1. 2H-GaSb: DFT-r2SCAN cell volume per atom 28.8 A^3/atom